PET-OMat-S+D3(BJ) (machine-learned potential) predicts that YZnNS [R-3m] has a lowest ω<sub>opt</sub>(Γ) (< 0 if imaginary) of 54.54 1/cm.
HSE06 gives the francium tin chloride Fr<sub>2</sub>SnCl<sub>4</sub> [I4/mmm] a lowest ω<sub>opt</sub>(Γ) (< 0 if imaginary) of -84.02 1/cm.
PBEsol predicts that GaB<sub>3</sub>As<sub>3</sub>P [P3m1] has a lowest ω<sub>opt</sub>(Γ) (< 0 if imaginary) of 65.42 1/cm.
HISS predicts that the cobalt hafnium silicide Co<sub>2</sub>HfSi<sub>2</sub> [I4/mmm] (applied [100]–[001] shear of +2.4%) has a lowest ω<sub>opt</sub>(Γ) (< 0 if imaginary) of 139.7 1/cm.
HSEsol gives cubic MgTi<sub>2</sub>O<sub>4</sub> a lowest ω<sub>opt</sub>(Γ) (< 0 if imaginary) of 41.29 1/cm.
PET-OMat-S (machine-learned potential) predicts that the indium gallium aluminum phosphide InGa<sub>2</sub>Al<sub>2</sub>P<sub>5</sub> [Cm] has a lowest ω<sub>opt</sub>(Γ) (< 0 if imaginary) of 66.92 1/cm.
PET-OMat-S (machine-learned potential) predicts that the hafnium tungsten aluminum nitride HfW<sub>2</sub>AlN<sub>4</sub> [P3m1] has a lowest ω<sub>opt</sub>(Γ) (< 0 if imaginary) of -42.15 1/cm.
SevenNet-0 (machine-learned potential) predicts that the Nb-Ni-Ga compound NbNi<sub>4</sub>Ga [C2/m] ((010) in-plane biaxial strain of +2%, no out-of-plane cell relaxation) has a lowest ω<sub>opt</sub>(Γ) (< 0 if imaginary) of 80.94 1/cm.
EAM (force field) predicts that the Pt-Cu compound Pt<sub>7</sub>Cu [Fm-3m] has a lowest ω<sub>opt</sub>(Γ) (< 0 if imaginary) of 71.12 1/cm.
MACE-MPA-0 (machine-learned potential) gives BaZnS2O8 [R-3] a lowest ω<sub>opt</sub>(Γ) (< 0 if imaginary) of 75.65 1/cm.
SevenNet-0 (machine-learned potential) predicts that BaIrGe [P4/nmm] (+1.5% biaxial strain in the (001) plane) has a lowest ω<sub>opt</sub>(Γ) (< 0 if imaginary) of 14.69 1/cm.
r2SCAN predicts that the gallium aluminum arsenide GaAl<sub>3</sub>As<sub>4</sub> [P3m1] (constrained to the InAl<sub>3</sub>As<sub>4</sub> lattice) has a lowest ω<sub>opt</sub>(Γ) (< 0 if imaginary) of 58.10 1/cm.